Q: What does r2SCAN+rVV10 give for the reaction La-O-H* + ZrCl4 → La-O-ZrCl3* + HCl (next cycle's ligand exchange; following O-H* + LaCp3 → O-La(C5H5)2* + CpH and then O-La(C5H5)2* + H2O → O-La(C5H5)(OH)* + CpH and then O-La(C5H5)(OH)* + H2O → O-La(OH)2* + CpH; the grafted La is bonded to two O and two OH of the surface) on α-cristobalite SiO₂(101) surface with 4.9 single silanol groups/nm² (1.63 nm² cell) (remark: this method missed its lab check on barriers; a lower path may exist; the starting surface has a lower form)?
A: The forward barrier from the adsorbed state is 1.19 eV, the relative energy of the TS (separated reactants = 0) is -1.07 eV, the reverse reaction barrier, measured from an intermediate is 0.33 eV and the overall activation energy (maximum energy increase from any state to any later state, including desorption) is 1.48 eV.

Q: What does HSE06-D3(BJ)//r2SCAN+rVV10 with a ωB97M-V cluster correction give for the reaction S-H* + WF6 → S-WF5* + HF (first ligand exchange) on Ge(100)-(2×1) with each dimer carrying SH on one atom and H on the other, SH always on the same side of the row (1.28 nm² cell) (remark: r2SCAN+rVV10 missed its lab check on barriers)?
A: The Ea (relative to the adsorbed state) is 1.11 eV, the saddle-point energy relative to the separated reactants is 0.75 eV, the Ea,rev (from adsorbed products) is 0.61 eV and the overall activation energy, largest rise from any state to a later one, with desorption included is 1.11 eV.